Within r2SCAN+rVV10 + harmonic transition-state theory on rescaled r2SCAN geometries and vibrations, B migration by the interstitial mechanism in Mo3Si (Pm-3n) (remark: not checked against measurements; most of the impurity would be trapped at vacancies, so a measured diffusivity would be lower) is found to have a log₁₀[D(100 °C)/(m² s⁻¹)] of -11.5, a log₁₀[D(400 °C)/(m² s⁻¹)] of -9.4, a log₁₀[D(800 °C)/(m² s⁻¹)] of -8.5, an activation energy for diffusion from the Arrhenius slope at 400 °C of 0.33 eV and a common logarithm of the diffusion frequency factor D₀ in m²/s at 400 °C of -6.9.
Within r2SCAN+rVV10, Y_Mo–V_Te complex in free-standing monolayer 2H-MoTe2 (remark: not checked against measurements) is found to have a formation energy when neutral (from hcp Y, bcc Mo and solid Te) of 1.01 eV.
Within harmonic transition-state theory on r2SCAN+rVV10//rev-vdW-DF2, (CH3)3CNH2* → CH3C(CH2)(CH3)NH2* + H* on Cp-precovered Mo(110) (2.3 Cp/nm²) (lateral cell area: 1.75 nm²) (remark: the same calculation in rev-vdW-DF2 missed its lab check on clean surfaces' barriers; may be too fast, as any rise to the separated fragments isn't counted) is found to have a log10(k_f/s⁻¹) at 200 °C of 5.9, a log10(k_f/s⁻¹) at 300 °C of 7.1 and a log10(k_f/s⁻¹) at 400 °C of 7.9.
Ga on Si's site next to interstitial K in α-quartz SiO2 (P3221) (in its lowest form at each charge) was studied in r2SCAN meta-GGA (remark: the supercell may bias an open shell's anisotropy; depends on the cell's size; not checked against measurements), where its strain derivative of the defect formation energy, dE_f/dε, for biaxial tension in the (001) plane, q = +1, E_F at the VBM equals -208 meV/%, its lowest slope of formation energy vs. tensile strain among defect orientations, uniaxial stress along [100], charge +1, Fermi level at the valence band maximum equals -125 meV/% and its max. dE_f/dε over orientations (uniaxial stress ∥ [100], tensile ε > 0, q = +1, E_F = E_VBM) equals -22 meV/%.
The recoil ejection of Cu from the surface of initially clean Cu(111) with 9.1 O atoms added per nm² (θ = 0° kick along the outward normal to Cu, 7.825 eV, anchored by 6 Cu-Cu and 2 Cu-O bonds, 0.75 Å below the highest atom, 0.66 nm² cell, 0 K, single trajectory) was studied in r2SCAN molecular dynamics (remark: may be off, as the trajectory didn't conserve energy well), where its maximum force opposing ejection of the Cu atom equals 2.55 eV/Å, its displacement of Cu along the outward surface normal at the maximum restoring force equals 0.50 Å, its outgoing angle θ_out measured from the normal as the Cu gets clear of the surface equals 26 deg, its lateral translational energy of Cu upon detachment from the surface equals 0.23 eV, its total kinetic energy of the slab atoms at the moment the Cu comes clear equals 1.05 eV and its maximum substrate atom displacement at the moment of Cu escape equals 0.84 Å.
Within r2SCAN+rVV10//rev-vdW-DF2, the reaction Hf(NH2)CpCl* + H* → Hf(NH2)(Cp)* + HCl* on Hf/N-terminated HfN(100) (remark: the same calculation in rev-vdW-DF2 missed its lab check; freeing the products takes more than this barrier; probably too high; only an estimate, as no saddle converged; a reactant or product has no intact minimum) is found to have an activation energy E_a (reference: reactants adsorbed separately) of 3.13 eV.
The reaction H2(g) + Cl* → H* + HCl(g) (exchange with a surface group; the molecule's H atom bonds to the surface group's Cl atom, and the rest of the molecule stays on the surface) at a surface In atom on otherwise clean InN(10-10) (a neighbouring N bears H, 1.61 nm² cell) was studied in transition-state theory on RPBE//r2SCAN+rVV10 (remark: not checked against measurements; the products lie above the transition state; the saddle may be that of another motion), where its log10 of the number of barrier crossings per second per free site from the gas at 1 Torr, 400 °C equals -4.3, its log10 of the number of barrier crossings per second per free site from the gas at 1 Torr, 550 °C equals -2.8 and its log10 of the number of barrier crossings per second per free site from the gas at 1 Torr, 700 °C equals -1.8.
Within r2SCAN meta-GGA, Na substituting for Zr in HfZrO4 (HZO) (P21, #4) (alloy with ordered site occupancies) is found to have an off-center displacement of Na (charge state +1) of 0.33 Å.